[r2SCAN] Si dangling bond (backed by three Si) with added NH2 near the interface of SiO2 on Si0.75Ge0.25(001) strained to Si, 0.8 Å from interface 2 on the Si0.75Ge0.25 side (remark: one site in one model; the site was built around H, so may be tight; a lower structure may be missing; its depth differs with its charge; not checked against measurements): dissociation energy into the defect plus a free NH2 radical (positive if bound), charge 0 conserved = 3.48 eV, NH2 dissociation energy to the free NH2 radical, Fermi level at the valence-band edge of Si0.75Ge0.25 = 3.48 eV, passivation energy relative to a free NH2 radical (positive for binding), mid-gap Fermi level in Si0.75Ge0.25 = 3.48 eV, binding energy of NH2 (positive for bound) referenced to the free NH2 radical, EF at the conduction-band minimum of Si0.75Ge0.25 = 3.35 eV
[HSE06] Si dangling bond (backed by three O) with added NH2 near the interface of SiO2 on Si0.5Ge0.5(001) strained to Si, 3.2 angstroms inside the SiO2 (amorphous) from interface 2 (remark: one site in one model; the site was built around H, so may be tight; a lower structure may be missing; its depth differs with its charge; not checked against measurements): dissociation energy into the defect plus a free NH2 radical (positive if bound), charge 0 conserved = 4.98 eV, NH2 dissociation energy to the free NH2 radical, Fermi level at the valence-band edge of Si0.5Ge0.5 = 4.98 eV, passivation energy relative to a free NH2 radical (positive for binding), mid-gap Fermi level in Si0.5Ge0.5 = 4.98 eV, binding energy of NH2 (positive for bound) referenced to the free NH2 radical, EF at the conduction-band minimum of Si0.5Ge0.5 = 4.98 eV